Within HISS, N_O in amorphous In-Ga-Zn-O (In:Ga:Zn = 2:3:1) (averaged over sites) (remark: a learned potential made the glass; not checked against measurements, and a related check on crystals missed; a single hole may be bound too weakly) is found to have a transition level ε(1+/0) measured down from the CBM of 1.44 eV, a transition level ε(0/1-) measured down from the CBM of 1.47 eV, a transition level ε(1+/0) measured from the VBM of 2.16 eV and a transition level ε(0/1-) measured from the VBM of 2.12 eV.
Within DFT-HSE06, F occupying the oxygen site in a-InGaZnO4 cooled from the melt at 270 K/ps (nearest neighbors of the original O atom: Ga (1.87 Å), Zn (2.03 Å), Zn (2.05 Å), In (2.26 Å)) (remark: a learned potential made the glass; not checked against measurements; one site in one model; includes a lasting rearrangement of the glass) is found to have a transition level ε(1+/1-) measured down from the CBM of -0.51 eV.
N on O's site in amorphous Ga-Zn oxide (Ga:Zn = 1:1) (at an O site originally bonded to Ga at 1.80 Å, Ga at 1.83 Å, Zn at 1.95 Å) was studied in DD-PBE0 (remark: a learned potential made the glass; not checked against measurements, and a related check on crystals missed; a single hole may be bound too weakly; one site in one model), where its transition level ε(1+/0) measured down from the CBM equals 1.97 eV, its transition level ε(0/1-) measured down from the CBM equals 1.28 eV, its transition level ε(1+/0) measured from the VBM equals 2.26 eV and its transition level ε(0/1-) measured from the VBM equals 2.95 eV.
F_O in amorphous In-Ga-Zn-O (In:Ga:Zn = 1:1:2) (first coordination shell of the O site before defect formation: In 2.04 Å, Zn 2.07 Å, Zn 2.10 Å, In 2.17 Å) was studied in HISS (remark: a learned potential made the glass; not checked against measurements; one site in one model), where its transition level ε(1+/1-) measured down from the CBM equals 0.16 eV.
Within DFT-r2SCAN, interstitial O in amorphous Ga-Zn oxide (Ga:Zn = 1:2) (at a site where it rests at charge 0 as a peroxide ion, with O bonded to Zn at 1.92 Å, Zn at 2.08 Å, and O bonded to Ga at 1.88 Å, Zn at 2.03 Å) (remark: a learned potential made the glass; not checked against measurements, and a related check on crystals missed; a single hole may be bound too weakly; one site in one model; includes a lasting rearrangement of the glass) is found to have a transition level ε(1-/2-) measured down from the CBM of 1.08 eV and a transition level ε(1-/2-) measured from the VBM of 0.25 eV.
Within HISS, F on O's site in amorphous In-Ga-Zn oxide (In:Ga:Zn = 4:1:1) (at an O site originally bonded to In at 2.11 Å, In at 2.11 Å, In at 2.11 Å) (remark: a learned potential made the glass; not checked against measurements; one site in one model; may include the glass's own relaxation; in a larger cell the conduction band may take its electrons) is found to have a transition level ε(1+/1-) measured down from the CBM of -0.74 eV.
Within DFT-HSE06, N on O's site in amorphous In-Ga-Zn oxide (In:Ga:Zn = 4:2:3) (at an O site originally bonded to Zn at 2.08 Å, In at 2.11 Å, In at 2.18 Å, In at 2.21 Å) (remark: a learned potential made the glass; not checked against measurements, and a related check on crystals missed; the RPA puts such levels lower in energy; one site in one model) is found to have a transition level ε(1+/1-) measured down from the CBM of 0.75 eV.
Within HISS, O_i in a-In-Ga-Zn-O (In:Ga:Zn = 10:1:1) (at a site where it rests at charge 0 as a peroxide ion, with O bonded to Ga at 1.86 Å, In at 2.40 Å, and O bonded to Zn at 2.19 Å, In at 2.20 Å, In at 2.22 Å) (remark: a learned potential made the glass; not checked against measurements, and a related check on crystals missed; one site in one model) is found to have a transition level ε(0/2-) measured down from the CBM of 1.34 eV and a transition level ε(0/2-) measured from the VBM of 1.83 eV.